Crystal; Symmetry; Theory; Shear modulus [GPa]; Modulus of elasticity in tension [GPa]; Lateral contraction ratio ν; Calculated density [g/cm^3]; Bulk modulus [GPa]; Universal elastic anisotropy (AU); measured
VW4Mo; C2/m; DFT (r2SCAN); 137; 355; 0.30; 15.9; 292; 0.13; -
Ni8Al; I4/mmm; DFT (r2SCAN); 101; 262; 0.29; 8.56; 211; 1.1; -
CaAu2SnGe; P4/nmm; DFT (r2SCAN); 19.3; 53.4; 0.39; 9.35; 76.2; 0.18; -
Ca2BN2; I4/mmm; DFT (r2SCAN); 13.7; 38.3; 0.40; 2.18; 61.0; 25; -
BaPt2Sn; Pmmn; DFT (r2SCAN); 21.4; 57.8; 0.35; 10.3; 62.0; 1.3; -
Cu2Fe5(PO4)6; P-1; r²SCAN+U; 60.9; 156; 0.28; 3.96; 116; 0.41; -
Sn5F12; P2_1/c; DFT (r2SCAN); 10.6; 24.5; 0.16; 4.81; 10.5; 1.6; -
RuP2O7; P-1; DFT (r2SCAN); 41.4; 104; 0.25; 3.63; 55.5; 3.4; -
CaGd4O7; P-1; DFT (r2SCAN); 51.2; 136; 0.33; 7.23; 130; 0.70; -
CoFeTa4O12; Cmmm; r²SCAN+U; 89.9; 235; 0.31; 8.23; 205; 1.2; -
Hf2FeSi; Cmcm; DFT (r2SCAN); 76.3; 195; 0.28; 11.1; 144; 1.6; -
HfMnRuIr; F-43m; DFT (r2SCAN); 88.0; 231; 0.32; 14.1; 209; 0.10; -
C4H14N2O10Te2V2; P-1; r²SCAN+U+rVV10; 11.7; 30.6; 0.31; 3.07; 23.9; 2.5; -
LaNiZnGa2; Imm2; DFT (r2SCAN); 40.0; 105; 0.31; 7.19; 90.0; 0.67; -
ZnMn3O7; R-3; r²SCAN+U; 51.4; 134; 0.31; 4.83; 98.5; 6.3; -
BaGeS3; P2_1/c; r²SCAN+rVV10; 16.3; 41.8; 0.28; 3.87; 31.0; 0.81; BaGeS3 (orthorhombic): density = 3.8 g/cm³
Hf6BP2; P-62m; DFT (r2SCAN); 106; 260; 0.23; 12.3; 161; 0.11; -
Zr2AgIn; I4/mmm; DFT (r2SCAN); 47.9; 124; 0.29; 8.00; 97.5; 1.1; -
TiVS2; Pmma; DFT (r2SCAN); 66.6; 162; 0.22; 4.29; 90.0; 1.1; -
ordered CaGa1.5Al0.5; Cm; DFT (r2SCAN); 37.9; 92.7; 0.22; 4.11; 55.9; 0.28; -
C12H14BrCuN2; P-1; r²SCAN+rVV10; 4.9; 13.2; 0.34; 1.87; 11.5; 5.6; -
Zr4Rh3Ge; Pm; DFT (r2SCAN); 42.7; 117; 0.37; 8.36; 150; 1.2; -
Hf4ZrRh; P4/mmm; DFT (r2SCAN); 51.5; 135; 0.31; 12.1; 119; 0.54; -
MgZr2Mn; P4/mmm; DFT (r2SCAN); 41.5; 104; 0.25; 5.19; 70.1; 0.94; -